* Zr11N12 in P-3m1, #164: r2SCAN bulk modulus 241 GPa
* BiIn2Te4 in I4/m: r2SCAN+rVV10 largest atomic moment 0.43 μB, magnetisation 0.00 T, lead of parallel spins over the best other order -5 meV per magnetic atom
* Pt3Te8 in R-3, #148: r2SCAN shear modulus 33 GPa, Young's modulus 81 GPa
* hexagonal rubidium zinc fluoride: HSE06 theoretical band gap 6.74 eV